r2SCAN+DMFT at 600 K with a fixed double counting, paramagnetic run on FeB3 (#11), double counting: fixed, bands: r2scan, kelvin: 600 finished: calculated paramagnetic-phase band gap from dynamical mean-field theory = 0.0 eV
r2SCAN+DMFT at 600 K with a fixed double counting, paramagnetic run on Al4CuFe3 (#139), double counting: fixed, bands: r2scan, kelvin: 600 finished: calculated paramagnetic-phase band gap from dynamical mean-field theory = 0.0 eV, largest long-lived local moment of the paramagnet along a single axis from dynamical mean-field theory = 0.35 μ_B, largest equal-time local moment along one axis in DMFT = 1.60 μ_B
PBEsol+DMFT at 600 K with a fixed double counting, paramagnetic run on MnTa15C16 (#229), double counting: fixed, bands: pbesol, kelvin: 600 finished: calculated paramagnetic-phase band gap from dynamical mean-field theory = 0.0 eV, long-lived local magnetic moment (DMFT) = 3.09 μ_B, instantaneous on-site magnetic moment m_inst (DMFT) = 3.41 μ_B
r2SCAN+DMFT at 600 K with a fixed double counting, paramagnetic run on TiCa2 (#13), double counting: fixed, bands: r2scan, kelvin: 600 finished: calculated paramagnetic-phase band gap from dynamical mean-field theory = 0.0 eV, largest long-lived local moment of the paramagnet along a single axis from dynamical mean-field theory = 1.28 μ_B, largest equal-time local moment along one axis in DMFT = 2.05 μ_B
r2SCAN+DMFT at 600 K, paramagnetic run on BaFe2O4 (Cmc21), double counting: following, kelvin: 600 finished: calculated paramagnetic-phase band gap from dynamical mean-field theory = 3.5 eV, largest long-lived local moment of the paramagnet along a single axis from dynamical mean-field theory = 4.61 μ_B, largest equal-time local moment along one axis in DMFT = 4.65 μ_B
r2SCAN+DMFT at 600 K with a fixed double counting, paramagnetic run on GaCu3Mn6 (#99), double counting: fixed, kelvin: 600 finished: calculated paramagnetic-phase band gap from dynamical mean-field theory = 0.0 eV
PBEsol+DMFT at 600 K with a fixed double counting, paramagnetic run on ScNi3H (Pm-3m), double counting: fixed, bands: pbesol, kelvin: 600 finished: calculated paramagnetic-phase band gap from dynamical mean-field theory = 0.0 eV, mass enhancement m*/m from DFT+DMFT = 1.14, γ_DMFT per f.u. = 3.5 mJ/(mol K²), largest long-lived local moment of the paramagnet along a single axis from dynamical mean-field theory = 0.00 μ_B, largest equal-time local moment along one axis in DMFT = 0.98 μ_B
r2SCAN+DMFT at 600 K with a fixed double counting, paramagnetic run on FeHfSrBaPN2H (#129), double counting: fixed, bands: r2scan, kelvin: 600 finished: calculated paramagnetic-phase band gap from dynamical mean-field theory = 0.0 eV, largest long-lived local moment of the paramagnet along a single axis from dynamical mean-field theory = 1.21 μ_B, largest equal-time local moment along one axis in DMFT = 2.16 μ_B
PBEsol+DMFT at 600 K with a fixed double counting, paramagnetic run on CrW4 (#166), double counting: fixed, bands: pbesol, kelvin: 600 finished: calculated paramagnetic-phase band gap from dynamical mean-field theory = 0.0 eV, mass enhancement m*/m from DFT+DMFT = 1.10, γ_DMFT per f.u. = 6.7 mJ/(mol K²), long-lived local magnetic moment (DMFT) = 0.16 μ_B, instantaneous on-site magnetic moment m_inst (DMFT) = 1.92 μ_B
PBEsol+DMFT at 600 K with a fixed double counting, paramagnetic run on Cr4ScTmSi4 (#123), double counting: fixed, bands: pbesol, kelvin: 600 (remark: 4f levels left out; 4f moments left out) finished: calculated paramagnetic-phase band gap from dynamical mean-field theory = 0.0 eV, mass enhancement m*/m from DFT+DMFT = 3.87, γ_DMFT per f.u. = 163.6 mJ/(mol K²), long-lived local magnetic moment (DMFT) = 1.96 μ_B, instantaneous on-site magnetic moment m_inst (DMFT) = 2.74 μ_B
PBEsol+DMFT at 600 K with a fixed double counting, paramagnetic run on Ru2CrMg (#225), double counting: fixed, bands: pbesol, kelvin: 600 finished: calculated paramagnetic-phase band gap from dynamical mean-field theory = 0.0 eV, mass enhancement m*/m from DFT+DMFT = 1.30, γ_DMFT per f.u. = 6.7 mJ/(mol K²), largest long-lived local moment of the paramagnet along a single axis from dynamical mean-field theory = 0.40 μ_B, largest equal-time local moment along one axis in DMFT = 2.08 μ_B
PBEsol+DMFT at 600 K with a fixed double counting, paramagnetic run on Ti2MoFe6 (I41/amd), double counting: fixed, bands: pbesol, kelvin: 600 finished: calculated paramagnetic-phase band gap from dynamical mean-field theory = 0.0 eV, mass enhancement m*/m from DFT+DMFT = 2.11, γ_DMFT per f.u. = 85.0 mJ/(mol K²), largest long-lived local moment of the paramagnet along a single axis from dynamical mean-field theory = 0.93 μ_B, largest equal-time local moment along one axis in DMFT = 2.03 μ_B